First-principles data

BaCuCoAs<sub>2</sub>(100) surface in No. 119, 8.3 Å film; GGA-PBE; magnetic moment 0.2 μB/atom
IrRh<sub>2</sub>Al<sub>3</sub> in No. 65, neutral C in an interstitial position (C<sub>i</sub>), 24-atom cell; LDA; largest shift of a host atom 0.356 Å
ordered AlSe<sub>0.75</sub>S<sub>0.25</sub> in No. 156, Zn substitutional on Al (ZnAl) (site 4 of 4), 1 in 16; PBE+D3(BJ); substitution energy 1.1 eV
Zn<sub>2</sub>SiO<sub>4</sub>(110) surface in No. 122, 7.5 Å film; GGA-PBE; ionization potential 7.6 eV